Computed values

crystal & space group & system & theory & remark & result \\
\hline
Ta(CH3NCH2)(N(CH3)2) adsorbed on N-terminated ε-TaN(10-11) & - & - & RPBE//rev-vdW-DF2 & the same calculation in rev-vdW-DF2 missed its lab check & formation energy referenced to solid Ta and gas-phase CH4, NH3 and H2 3.50 eV \\
ion-pair production in the gas phase (e + TaCl(NH2) → TaCl⁺ + NH2⁻ + e) & - & - & ωB97M-V//ωB97X-D3(BJ) & not checked against measurements; a ground state's spin is unsure; spin-contaminated & thermodynamic threshold energy at 0 K 11.53 eV \\
gaseous AlCl2(SH) & - & name: dichloro(sulfanyl)aluminium & ωB97M-V without VV10//ωB97X-D3(BJ) & - & electric dipole moment 0.98 D \\
silicon nitride wet-etch step in which aqueous H3O⁺ breaks the Si-N bond of the model cluster SiF3-N(SiH3)2 by acid hydrolysis & - & associative alternative to the lowest reaction path identified, at 1 M etchant with 3 more explicit waters & LC-ωPBE-D3(BJ)/SMD//B3LYP-D4 & this method missed its lab check; ωB97M-V's Si-N barriers are far below those from measured etch rates & Gibbs energy of activation at 25 °C taken as the largest increase from the reactants or any preceding minimum 66.9 kJ/mol \\
gas-phase reaction Co(dmp)3 → Co(dmp)2 + dmp & - & dmp: 3-dimethylaminopropyl & ωB97M(2)//PBE0-D3(BJ) & not checked against measurements; far from the other functionals; a ground state's spin is unsure & bond dissociation enthalpy, ΔH_298 197.3 kJ/mol \\
o-ScRuSi & - & single-crystalline, (110) top surface, in-plane current with I ⟂ [001], specularity parameter p = 0 at all surfaces & r2SCAN + a Boltzmann size-effect model & not checked against measurements; its bulk resistivity comes from a calculation that missed its lab check & ρ_film (5 nm, 295 K) 133 μΩ cm; ρ_film (10 nm, 295 K) 119 μΩ cm; ρ_film (20 nm, 295 K) 113 μΩ cm \\
diamond cubic Si & Fd-3m, no. 227 & Ta_i, total spin moment of 1 μB in the 0 charge state and 0 μB in the -1 charge state & HISS & - & generalised configuration coordinate offset ΔQ between the 0 and -1 charge states 1.03 amu^½ Å; largest atom displacement on changing charge state, 0/-1 0.07 Å \\
hydroxylated (0001) slab of wurtzite ZnO (bridging OH: 5.6 nm⁻²) & - & surface Zn atom (bonded to 3 O, and to N of the adsorbate; 1.1 Å below the adsorbate-free surface's top heavy atom) beside the adsorbed product of the step O-H* + Hf(NMe2)4 → O-Hf(NMe2)3* + HNMe2, coverage = 0.92/nm2 & r2SCAN ΔSCF on r2SCAN+rVV10 geometries & its lab check passed, but had no case like this; the slab has an unscreened polarization field; the slab's own field lowers the top's lines by roughly 0.2 eV against the substrate's; the product may have lower forms & Zn 2p3/2 BE shift from the substrate signal 0.17 eV; Zn 2p3/2 core-level shift excluding final-state screening, relative to the same line of the substrate 0.21 eV \\
ZnInGaO4 (zinc indium gallium oxide) & R3m, no. 160 & Mn_Zn & DD-RSH-CAM & this method missed its lab check on levels & luminescence band width at 300 K for capture of a hole by the defect with charge 0 0.79 eV \\
elementary step CCHC(C)CHO* + * → CCHC(C)CO* + H* on Ru(10-11) & - & - & rev-vdW-DF2 & this method missed its lab check & reaction barrier measured from the adsorbed reactant 0.78 eV \\
electron-induced loss of a singly charged chlorine cation from gas-phase HfH2Cl leaving neutral HfH2 and 2 free electrons & - & - & PBE0-D3(BJ)//ωB97X-D3(BJ) & not checked against measurements & thermodynamic threshold energy at 0 K 18.42 eV \\
HCl adsorbed on Si-terminated NiSi2(111) & - & - & rev-vdW-DF2 & this method missed its lab check & adsorption energy, with more negative values meaning stronger binding -0.20 eV \\